Computed values

We ran r²SCAN on an O atom (bonded to 1 In, 1 Ga and 1 Zn; 3.49 Å from the defect) at interstitial H (charge +1; as a hydroxyl; nearest metals Ga at 2.6 Å, In at 2.8 Å, Ga at 2.9 Å, Zn at 3.0 Å and Zn at 3.4 Å) in a-InGaZnO₄ at a low density of 4.75 g/cm³ (remark: not checked against measurements; a learned potential made the glass; without the cell's charged background, about 0.2 eV higher per unit of positive charge; with the core hole its sign may differ) and found that its initial-state O 1s core-level shift (CLS) from the mean O binding energy in the defect-free film is 0.04 eV and its initial-state contribution to the O 1s binding energy shift, referenced to the same atom with no defect present is 0.20 eV.